Calculated properties

According to PET-OMat-S (machine-learned potential), Ta₃W₃N₄ in P4mm has a bulk modulus of 325 GPa.
At the DFT-PBEsol level, Sr₂AuNi₂ in Immm shows a bulk modulus of 66 GPa.
According to BLYP, YAlO₂S in P4mm has a bulk modulus of 110 GPa.
According to WC, gallium orthotantalate in F-43m has a bulk modulus of 91 GPa.
According to PET-OMAD-S (machine-learned potential), Ti4MoWAl6 in C2/m has a bulk modulus of 131 GPa.
According to HSEsol, RuIr₂Cu in P4/mmm has a bulk modulus of 318 GPa.
According to PET-OMat-S (machine-learned potential), Sr5S4Se in C2/m has a bulk modulus of 45 GPa.
According to DFT-PBEsol, La₂Co₄SiGe₃ in Amm2 (remark: doubtful: it relaxed to a cell whose proportions differ from the given one's by over 8%) has a bulk modulus of 125 GPa.